Q: What does r²SCAN+rVV10 give for wurtzite InP [P63mc]?
A: The calculated Kane parameter Ep for the transition across the lowest direct bandgap is 8.22 eV.

Task: estimate the r²SCAN+rVV10 result for tetragonal As₂O₃Te₂Cl₈ [#82].
Answer: E_form -0.94 eV atom⁻¹

Task: estimate the DFT-r2SCAN result for cubic Co₂LiGe [#225].
Answer: crystal density 7.71 g/cm3, E_compound − E_competing phases 98 meV/atom, E_coh 3.80 eV atom⁻¹ and D(EF) 0.37 per eV per atom

Q: What does DFT-HSE06 give for triclinic N₁₀H₄B₁₂F₁₀ [#1]?
A: The calculated band-gap energy is 5.41 eV.

Q: What does DFT-r2SCAN give for monoclinic GeSi₅P₄ [#12]?
A: The crystal density is 2.50 g/cm3, the E_compound − E_competing phases is 42 meV/atom and the E_coh is 4.18 eV atom⁻¹.

Q: What does DFT-PBEsol give for tetragonal Pb₂Tl₄TbNa [#139]?
A: The PBEsol orientation-averaged coefficient of linear thermal expansion α at room temperature in the full quasiharmonic approximation is 29.9 ppm/°C and the fraction of the positive thermal expansion canceled by negative-Grüneisen modes at room temperature (PBEsol) is 0.0 %.

Q: What does r²SCAN+rVV10 give for Li2TiCl6 [P-31m]?
A: The cell volume per atom is 19.9 Å^3/atom.

Q: What does DFT-r2SCAN give for orthorhombic Zn₂Cu₃Ca [#38]?
A: The net magnetization is 0.00 μB per atom.